Calculated properties

crystal, symmetry, method, calculated band gap [eV]
monoclinic NaLaS2, P2/m, DFT-r2SCAN, 2.32